Ga3B3N4Sb2 (#156) by rSCAN => density of electronic states g(E) within roughly 0.4 eV on either side of the Fermi level 0.178 states/eV per atom
SnMoS4 (#156) by rev-vdW-DF2 => unit-cell parameter a 3.473 angstrom, cell parameter along the c axis 11.72 angstrom, mass density 4.653 g/cm^3, mean nearest-neighbour (NN) spacing 2.502 angstrom, shortest Sn nearest-neighbour distance 2.537 angstrom, first-shell Sn bond distance (max.) 2.539 angstrom
NbSiC2 (P3m1) by PET-OMat-S (machine-learned potential) => E_f 0.09 eV per atom
ZrSi3CGe3 (#25) by DFT-r2SCAN => calculated electronic band gap 0.00 eV
W2IrNi (#25) by MACE-MPA-0 (machine-learned potential) => E_f -0.11 eV per atom
K2MnF6 (#225) by DFT-PBEsol (remark: doubtful) => effective mass of electrons 7.89 m₀
B-Ta2O5 (C2/c), +2.4% biaxial strain in the (001) plane by DFT-PBEsol => E_strain 10.92 meV atom⁻¹, average in-plane stress (tensile positive) 6.275 GPa
HfCo5NiGe6 (#35), under 5 GPa pressure by DFT-r2SCAN => net magnetic moment μ 0.08 μ_B/atom
Mg2AsTe2 (#194), under 1.5 GPa pressure by TPSS => cell volume per atom 24.6 A^3/atom
Sn3GeO8 (P2), -1% uniaxial strain along [010] by MACE-MPA-0 (machine-learned potential) => E_strain 0.715 meV atom⁻¹, σ (uniaxial, tension positive) -1.976 GPa
MnNiSbI (#156) by DFT (LDA) => net magnetic moment μ 0.82 μ_B/atom
BaSrTe2O6 (#6), biaxially strained by +3% in the (001) plane, cell otherwise fixed by DFT (LDA) => average in-plane stress (tensile positive) 3.746 GPa
Pb4SSe2Te (#8), biaxially strained by +1.5% in the (100) plane, cell otherwise fixed by DFT-PBEsol => E_strain 4.381 meV atom⁻¹, average in-plane stress (tensile positive) 1.612 GPa
Ge3Si3N8 (#166), uniaxial [0001] strain of +1.2% by DFT-PBEsol => E_strain 2.396 meV atom⁻¹, σ (uniaxial, tension positive) 7.260 GPa
Nb2AsP (#44), ε_biax = +0.5% in the (001) plane by DFT-PBE => unit-cell parameter a 3.401 angstrom, cell parameter along the b axis 3.446 angstrom, cell parameter along the c axis 11.54 angstrom, mass density 7.166 g/cm^3, mean nearest-neighbour (NN) spacing 2.570 angstrom, shortest As nearest-neighbour distance 2.619 angstrom
wurtzite AlSb by DFT-PBEsol => calculated electronic band gap 0.96 eV [measured: AlSb (phase not stated): band gap = 1.6 eV (indirect, approximate absorption edge, optical absorption)]
ferroelectric LiNbO3 (#161), ε_biax = +3% in the (11-20) plane by DFT-PBEsol => effective mass of electrons 1.11 m₀
2H-SiC (#186), starting prototype: wurtzite by HSE06+D3(BJ) => calculated lowest direct bandgap 5.082 eV [measured: SiC (3C, F-43m): smallest direct gap = 6.0 eV (298 K)]
Ga5ScN6 (#156), constrained to the Ga5AlN6 lattice by DFT-r2SCAN => average ε_∞ 5.577, orientationally averaged refractive index in the long-wavelength limit 2.361, birefringence (n_e − n_o) 0.001
InGa2N3 (#156) by DFT-HSE06 => calculated lowest direct bandgap 1.591 eV
Cu2CdZnO4 (#123) by DFT-r2SCAN => lowest zone-center optical phonon frequency (negative if imaginary) 90.38 cm-1
KAgAlF5 (Pmmm), +1.12% shear strain between [001] and [100] by PBE+D3 (remark: doubtful) => reciprocal of the direction-averaged inverse hole effective mass 5.240 m₀
Cu2ZnSnO4 (P4mm) by rev-vdW-DF2 => E_f -0.90 eV per atom
Y6ScGaN8 (#12) by DFT (LDA) (remark: doubtful: it includes the strain energy of another functional's geometry) => E_f -1.82 eV per atom